orthorhombic Y₃Ni₄Si₄ (Immm) by r²SCAN → mean energy of a set of vacancies 1.99 eV
monoclinic Fe₄Ga₂O₉ (Cc) by r2SCAN+U → calculated least direct gap 2.56 eV
Ga4Al2O9 (C2/m) by r2SCAN+rVV10 → magnetic moment 0.00 μB/atom
cubic lutetium stannate (Fd-3m) by HSEsol → calculated least direct gap 4.53 eV, density 8.70 g/cm³, energy above competing phases -25 meV/atom